DFT results

Calculations on Li2Mg2GeO5 (#4) with r2SCAN meta-GGA yield an electronic permittivity by r2SCAN of 2.81.

With r2SCAN meta-GGA, we obtain for KAgO (I4/mmm) an electronic permittivity by r2SCAN of 3.66.

Calculations on PdRhSe2I2 (#12) with r2SCAN meta-GGA yield an electronic permittivity by r2SCAN of 17.67.

With r2SCAN meta-GGA, we obtain for sodium tetrafluoroaurate (#140) an electronic permittivity by r2SCAN of 2.48.

With r2SCAN meta-GGA, we obtain for Cs2LiVO4 (#36) an electronic permittivity by r2SCAN of 2.95.

With r2SCAN meta-GGA, we obtain for YHSe (P-6m2) an electronic permittivity by r2SCAN of 7.81.

With r2SCAN meta-GGA, we obtain for orthorhombic magnesium silicon nitride (#33) an electronic permittivity by r2SCAN of 4.08.

With r2SCAN meta-GGA, we obtain for Ca2BeN2 (#139) an electronic permittivity by r2SCAN of 5.06.

Calculations on palladium(II) chloride (#12) with r2SCAN meta-GGA yield an electronic permittivity by r2SCAN of 4.71.

With r2SCAN meta-GGA, we obtain for Mg2SnS4 (#82) an electronic permittivity by r2SCAN of 4.41.

Calculations on KLiGeF6 (R3) with r2SCAN meta-GGA yield an electronic permittivity by r2SCAN of 1.82.

With r2SCAN meta-GGA, we obtain for TlYTe2 (#166) an electronic permittivity by r2SCAN of 8.87.

With r2SCAN meta-GGA, we obtain for K2PdO2 (#71) an electronic permittivity by r2SCAN of 4.03.

With r2SCAN meta-GGA, we obtain for delafossite CuScO2 (R-3m) an electronic permittivity by r2SCAN of 5.51.

Calculations on Ca2Mg3CdN4 (#156) with r2SCAN meta-GGA yield an electronic permittivity by r2SCAN of 6.02.

Calculations on KReO4 (I41/a) with r2SCAN meta-GGA yield an electronic permittivity by r2SCAN of 2.64.

Calculations on Li4BeN2 (#166) with r2SCAN meta-GGA yield an electronic permittivity by r2SCAN of 4.27.

Calculations on PbSnO2 (P4/nmm) with r2SCAN meta-GGA yield an electronic permittivity by r2SCAN of 6.68.

With r2SCAN meta-GGA, we obtain for Sr2LuSbO6 (#87) an electronic permittivity by r2SCAN of 3.76.

With r2SCAN meta-GGA, we obtain for rhombohedral cesium germanium bromide an electronic permittivity by r2SCAN of 5.07.

Calculations on CuZn2AlSe4 (#82) with r2SCAN meta-GGA yield an electronic permittivity by r2SCAN of 6.71.

Calculations on defect chalcopyrite ZnGa2S4 (I-4) with r2SCAN meta-GGA yield an electronic permittivity by r2SCAN of 5.49.

Calculations on K2NaGaAs2 (Ibam) with r2SCAN meta-GGA yield an electronic permittivity by r2SCAN of 6.55.

With r2SCAN meta-GGA, we obtain for Tl2BiF5 (P21/m) an electronic permittivity by r2SCAN of 3.40.